Simulation summary

[WC] BaH₄Mg (space group Cmcm, orthorhombic), Ga on the Mg site (Ga_Mg), site fraction 1/8 (remark: doubtful: it includes the strain energy of another functional's geometry): substitutional energy = 2.07 eV
[SOGGA] K₂LaO₄Y (space group P2/m, monoclinic), Sr on the K site (Sr_K) (site 2 of 2), site fraction 1/8: substitutional energy = -0.14 eV
[PET-OMat-S (machine-learned potential)] Al₂As₃B (space group I4̄m2, tetragonal), Ga on the B site (Ga_B), site fraction 1/5: substitutional energy = -2.01 eV
[r2SCAN+SOC] ordered Sc₂CS₀.₅Se₀.₅ (space group P6̄m2, hexagonal), Si on the C site (Si_C), site fraction 1/8 (remark: doubtful: it includes the strain energy of another functional's geometry): substitutional energy = 1.85 eV
[r2SCAN meta-GGA] AsTe2 (space group C2/m), Br substituting for Te (3-fold site), 1 in 24 (remark: doubtful: the cell's symmetry or starting geometry may have kept it from a lower structure): substitutional energy = -0.90 eV
[mBEEF] As₂BaPt₂ (space group I4/mmm, tetragonal), Si on the As site (Si_As), site fraction 1/10 (remark: doubtful: it includes the strain energy of another functional's geometry): substitutional energy = 0.10 eV
[SevenNet-0 (machine-learned potential)] ordered Mg₀.₂Cd₀.₄Hg₀.₄S (space group I4̄m2, tetragonal), Al on the Mg site (Al_Mg), site fraction 1/5: substitutional energy = -0.11 eV
[HSE06 hybrid DFT] Be₃Se₄Zn (space group P4̄3m, cubic), Bi on the Se site (Bi_Se), site fraction 1/32: substitutional energy = 3.83 eV